formula  system  functional  remark  result
Pt on Si's site with added H near the interface of SiO2 on Si0.75Ge0.25(001) strained to Si  3.4 Å from interface 1 on the Si0.75Ge0.25 side  HSE06  one site in one model; not checked against measurements  transition level above valence band of Si0.75Ge0.25 (0/-1) 0.22 eV
H interstitial near the interface between HfO2/SiO2 and Si0.75Ge0.25(001) strained to Si  3.7 Å into the Si0.75Ge0.25 from interface 1, the upper (001) face of Si0.75Ge0.25 against SiO2, bonded to 2 Si at charge +1, bonded to 1 Si at charge -1  HISS  one site in one model; the same calculation in HSE06 missed its lab check  transition level above valence band of Si0.75Ge0.25 (+1/0) 0.75 eV; transition level above valence band of Si0.75Ge0.25 (0/-1) 0.84 eV
N on Si's site near the interface of pseudomorphic Si0.75Ge0.25 on Si(001)  0.3 Å from interface 1 on the Si side  HSE06  one site in one model; this method missed its lab check  transition level above valence band of Si0.75Ge0.25 (+1/0) 0.13 eV; transition level above valence band of Si0.75Ge0.25 (0/-1) 0.61 eV